Simulation summary

compound & space group & system & functional & remark & result \\
\hline
Ni5Ge3 & P63/mcm & - & r²SCAN & - & energy of formation -0.2 eV/atom \\
CaMnSn & P4/nmm & - & r²SCAN & - & computed least direct gap 0.32 eV \\
Hf7SiO16 & P1 & - & the Bethe-Salpeter equation for an X-ray absorption spectrum (on r2SCAN's bands) & at one of O's 32 sites & cross-section at the first peak of the O K edge by the Bethe-Salpeter equation 1.73 Mb \\
Pt2Cu3 & P63/mmc & - & r²SCAN & - & net moment 0.0 μB/atom \\
ZnSi2S & R3m & - & DD-RSH-CAM with spin-orbit coupling & - & computed band gap 1.8 eV \\
rhombohedral LaAlO3 & R-3c & - & r²SCAN & - & Debye mean of the sound speeds 4.50 km/s; highest sound speed in any direction 8.08 km/s; lowest sound speed in any direction 3.09 km/s; acoustic impedance of a polycrystal 47.6 MRayl; least lattice thermal conductivity at 300 K by Cahill's model 1.37 W/(m K) \\
GaN (gallium nitride) & P42/mnm & - & r²SCAN & - & lattice thermal conductivity in its best direction at 300 K by the Boltzmann equation in r2SCAN 199.01 W/(m K) \\
Mo2TcSi & P42/mmc & (102) surface & r²SCAN & - & work function 4.5 eV \\
Na2SbAsSe4 & C2 & - & r2SCAN+rVV10 & - & volume 26 Å³/atom \\
Zn4SiO6 & I-42d & temperature: 300, bands: hse06, carriers: electrons, doping: 19 & r2SCAN's bands fitted to HSE06's (without spin-orbit coupling) & - & band gap of the bands used, in HSE06 3.79 eV \\
Ba3CeSe7 & Imm2 & - & perturbation theory (r2SCAN) & - & electronic permittivity, as AMSET was given it 7.2 \\
Rb3Li4Mg4H5F10 & Amm2 & - & r2SCAN+rVV10 & - & bulk modulus 60 GPa \\